{"formula": "diamond cubic Si", "case": "Cl_Si defect, charge 0, spin 1/2, about C1 symmetry, nucleus: Si with 4 Si at 2.35 to 2.36 Å, 6.81 Å from the atom with the most spin", "xc": "DD-PBE0 on HSE06 geometries", "remark": "may be spin-contaminated; rough, as it's sensitive to the k-mesh; the isotropic part lacks core polarization", "A_iso(²⁹Si) [MHz]": 25.8, "anisotropic ²⁹Si hyperfine constant b (A∥ = a + 2b) [MHz]": 1.74}
{"formula": "4H-SiC", "case": "Rh_Si defect, 4H polytype, charge -2, spin 3/2, on the hexagonal site of Si, about C3v symmetry, nucleus: Si with 4 C at 1.83 to 1.90 Å, 3.08 Å from the atom with the most spin, mean of 3 alike", "xc": "PBEsol on HSE06 geometries", "remark": "the isotropic part lacks core polarization", "A_iso(²⁹Si) [MHz]": -4.24, "anisotropic ²⁹Si hyperfine constant b (A∥ = a + 2b) [MHz]": 0.20}